| Compound | System | Functional | Remark | Relative energy (wurtzite film = 0) [meV per formula unit] |
|---|---|---|---|---|
| AlN, layered hexagonal, buckling suppressed by constraint, Y dopant on 16.7% of cation sites | in-plane lattice fixed to that of wurtzite (0001) at +3% biaxial strain, one Al₄₀Y₈N₄₈ special quasirandom structure | r²SCAN | not checked against measurements | 229.3 |
| ZnO, layered hexagonal, buckling suppressed by constraint, Mg dopant on 16.7% of cation sites | in-plane lattice fixed to that of wurtzite (0001) at -2% biaxial strain, one Zn₄₀Mg₈O₄₈ special quasirandom structure | r²SCAN | not checked against measurements | 333.9 |
| GaN, layered hexagonal, buckling suppressed by constraint, B dopant on 4.17% of cation sites | in-plane lattice fixed to that of wurtzite (0001) at +2% biaxial strain, one Ga₄₆B₂N₄₈ special quasirandom structure | r²SCAN+rVV10 | not checked against measurements | 456.8 |
| AlN, layered hexagonal, buckling suppressed by constraint, Sc dopant on 50% of cation sites | in-plane lattice fixed to that of wurtzite (0001) at +1% biaxial strain, one Al₂₄Sc₂₄N₄₈ special quasirandom structure | r²SCAN | not checked against measurements | 59.9 |
| layered hexagonal (held flat) Al0.75Sc0.25N with La on 16.7% of the cation sites | clamped to the wurtzite phase's (0001) plane at +3% biaxial strain, one quasi-random Al28Sc12La8N48 cell | r²SCAN+rVV10 | not checked against measurements | 183.5 |
| layered hexagonal (held flat) AlN with Ca on 8.33% of the cation sites and Si on 8.33% of the cation sites | clamped to the wurtzite phase's (0001) plane at +3% biaxial strain, one quasi-random Al40Ca4Si4N48 cell | r²SCAN | not checked against measurements | 262.5 |
| layered hexagonal (held flat) GaN with Gd on 16.7% of the cation sites | clamped to the wurtzite phase's (0001) plane at +2% biaxial strain, one quasi-random Ga40Gd8N48 cell | LDA | not checked against measurements | 367.0 |
| Al₀.₇₅Sc₀.₂₅N, layered hexagonal, buckling suppressed by constraint, Ga dopant on 16.7% of cation sites | in-plane lattice fixed to that of wurtzite (0001) at 0% biaxial strain, one Al₂₈Sc₁₂Ga₈N₄₈ special quasirandom structure | HSE06 on r²SCAN+rVV10 geometries | not checked against measurements | 331.8 |
| layered hexagonal (held flat) GaN with In on 33.3% of the cation sites | clamped to the wurtzite phase's (0001) plane at -2% biaxial strain, one quasi-random Ga32In16N48 cell | HSE06 on r²SCAN+rVV10 geometries | not checked against measurements | 595.8 |
| GaN, layered hexagonal, buckling suppressed by constraint, Gd dopant on 8.33% of cation sites | in-plane lattice fixed to that of wurtzite (0001) at +1% biaxial strain, one Ga₄₄Gd₄N₄₈ special quasirandom structure | r²SCAN+rVV10 | not checked against measurements | 467.6 |
| AlN, layered hexagonal, buckling suppressed by constraint, Gd dopant on 8.33% of cation sites | in-plane lattice fixed to that of wurtzite (0001) at +3% biaxial strain, one Al₄₄Gd₄N₄₈ special quasirandom structure | HSE06 on r²SCAN+rVV10 geometries | not checked against measurements | 225.2 |
| GaN, layered hexagonal, buckling suppressed by constraint, Lu dopant on 8.33% of cation sites | in-plane lattice fixed to that of wurtzite (0001) at -2% biaxial strain, one Ga₄₄Lu₄N₄₈ special quasirandom structure | r²SCAN | not checked against measurements | 590.7 |